{"compound": "Be transport along the coincidence interface of Rh(111) with SiO2(0001) (α-quartz, O-terminated)", "system": "13:4 surface unit cells, twist angle 13.9°, in-plane strain in SiO2 of -1.5% and -1.5%", "method": "DFT-r2SCAN", "remark": "this method missed its lab check; an idealized interface", "activation energy for migration of the Be interstitial or interstitialcy along [-101] [eV]": 1.48, "activation energy for migration of the Be interstitial or interstitialcy along [1-21] [eV]": 1.48}